Simulation summary

Within r2SCAN+rVV10 with HSE06 band edges, the zinc-blende ZnTe (110)/tetragonal AgInSe2 (110) heterointerface (remark: not checked against measurements) is found to have a barrier height for holes going from ZnTe to AgInSe2 of 0.37 eV and a barrier height for electrons going from AgInSe2 to ZnTe of 1.53 eV.
Within r2SCAN+rVV10 with HSE06 band edges, Fm-3m NdN(100) on I4/m Ba2CaWO6(001) (remark: 4f levels left out) is found to have a barrier height for holes going from NdN to Ba2CaWO6 of 1.59 eV and a barrier height for electrons going from Ba2CaWO6 to NdN of -2.16 eV.
Within r2SCAN+rVV10 with HSE06 band edges, the trigonal SnS2 (0001)/rhombohedral BaTiF6 (11-20) heterointerface is found to have a barrier height for holes going from SnS2 to BaTiF6 of 3.33 eV and a barrier height for electrons going from BaTiF6 to SnS2 of -1.02 eV.
the rhombohedral Al4C3 (0001)/tetragonal RbAgO (100) heterointerface was studied in r2SCAN+rVV10 with HSE06 band edges, where its barrier height for holes going from Al4C3 to RbAgO equals 1.60 eV and its barrier height for electrons going from RbAgO to Al4C3 equals 0.86 eV.
R-3c CaCO3(21-34) on P21/m HfSe3(001) was studied in r2SCAN+rVV10 with HSE06 band edges, where its barrier height for holes going from CaCO3 to HfSe3 equals -1.24 eV and its barrier height for electrons going from HfSe3 to CaCO3 equals 5.07 eV.
Within r2SCAN+rVV10 with HSE06 band edges, the TiSi2-type RuAl2 (111)/hexagonal CaP (10-10) heterointerface is found to have a barrier height for holes going from RuAl2 to CaP of 0.82 eV and a barrier height for electrons going from CaP to RuAl2 of 0.39 eV.
the monoclinic BaBiO3 (010)/orthorhombic RuSb2 (110) heterointerface was studied in r2SCAN+rVV10 with HSE06 band edges, where its barrier height for holes going from BaBiO3 to RuSb2 equals 0.16 eV and its barrier height for electrons going from RuSb2 to BaBiO3 equals 0.22 eV.
the wurtz-stannite AgCd2GaS4 (100)/cubic GeTe (100) heterointerface was studied in r2SCAN+rVV10 with HSE06 band edges, where its barrier height for holes going from AgCd2GaS4 to GeTe equals -1.75 eV and its barrier height for electrons going from GeTe to AgCd2GaS4 equals 0.20 eV.
the hexagonal BN (0001)/hexagonal LaBr3 (10-10) heterointerface was studied in r2SCAN+rVV10 with HSE06 band edges, where its barrier height for holes going from BN to LaBr3 equals 0.80 eV and its barrier height for electrons going from LaBr3 to BN equals 1.91 eV.
Within r2SCAN+rVV10 with HSE06 band edges, Fm-3m MgS(100) on I4/mmm Ba2SnO4(001) is found to have a barrier height for holes going from MgS to Ba2SnO4 of 0.53 eV and a barrier height for electrons going from Ba2SnO4 to MgS of -0.05 eV.
F-43m AlAs(100) on Fm-3m CaS(100) was studied in r2SCAN+rVV10 with HSE06 band edges, where its barrier height for holes going from AlAs to CaS equals 1.68 eV and its barrier height for electrons going from CaS to AlAs equals 0.26 eV.
the L-Mg2NF (001)/cubic IrP3 (100) heterointerface was studied in r2SCAN+rVV10 with HSE06 band edges, where its barrier height for holes going from Mg2NF to IrP3 equals -2.13 eV and its barrier height for electrons going from IrP3 to Mg2NF equals 0.85 eV.
the cubic Ag2O (110)/hexagonal SrP (10-10) heterointerface was studied in r2SCAN+rVV10 with HSE06 band edges, where its barrier height for holes going from Ag2O to SrP equals -0.83 eV and its barrier height for electrons going from SrP to Ag2O equals -0.94 eV.
the orthorhombic SrCaSi (100)/cubic Si (111) heterointerface was studied in r2SCAN+rVV10 with HSE06 band edges, where its barrier height for holes going from SrCaSi to Si equals -0.16 eV and its barrier height for electrons going from Si to SrCaSi equals -0.43 eV.
the Ruddlesden-Popper Ca3Ti2O7 (110)/orthorhombic Ta3N5 (110) heterointerface was studied in r2SCAN+rVV10 with HSE06 band edges, where its barrier height for holes going from Ca3Ti2O7 to Ta3N5 equals -2.42 eV and its barrier height for electrons going from Ta3N5 to Ca3Ti2O7 equals -0.62 eV.
Within r2SCAN+rVV10 with HSE06 band edges, the scheelite CaWO4 (001)/monoclinic HfSe3 (001) heterointerface is found to have a barrier height for holes going from CaWO4 to HfSe3 of -2.61 eV and a barrier height for electrons going from HfSe3 to CaWO4 of 2.14 eV.